First-principles data

According to DFT (r2SCAN), LuO3Sc (Ibca) has a magnetization M of 0.00 μ_B/atom.